Simulation summary

Y2Sb [P4/nmm] was studied in hybrid DFT (HSE06), where its formation energy equals -0.99 eV per atom.
Within SevenNet-l3i5 (machine-learned potential), KHgCl₃ [Pm3̄m, #221] is found to have a formation energy of -1.14 eV per atom. When KHgCl3 (phase not stated) is measured, the formation enthalpy is -671.1 kJ/mol.
Ba₄Sn₃O₁₀ [I4/mmm, #139] was studied in SevenNet-0 (machine-learned potential), where its formation energy equals -2.29 eV per atom.
Na₂SrBe₂F₈ [R3̄m, #166] was studied in DFT-PBEsol, where its formation energy equals -3.25 eV per atom.
SrAg2S2 [C2/c] was studied in DFT-PBEsol (remark: doubtful: it relaxed to a cell whose proportions differ from the given one's by over 8%), where its formation energy equals -0.88 eV per atom.
Rh₇Cd [Fm3̄m, #225] was studied in WC, where its formation energy equals 0.04 eV per atom.
Within MS-PBEl, BaPdSn₂ [Cmcm, #63] (remark: doubtful: it includes the strain energy of another functional's geometry) is found to have a formation energy of -0.77 eV per atom.
Within HSE06+D3(BJ), MoTaS4 [Pmmn] is found to have a formation energy of -1.17 eV per atom.
Within HSE06+D3(BJ), Zr₃STe₅ [P3m1, #156] (remark: doubtful: it includes the strain energy of another functional's geometry) is found to have a formation energy of -1.16 eV per atom.
Within SCAN+rVV10, Al₂PAs [R3̄m, #166] is found to have a formation energy of -0.34 eV per atom.
Within optB88-vdW, Sc₄SiPS₂ [Cmme, #67] (remark: doubtful: it includes the strain energy of another functional's geometry) is found to have a formation energy of -1.74 eV per atom.
ScInPo₂ [P3̄m1, #164] was studied in DFT (r2SCAN), where its formation energy equals -0.75 eV per atom.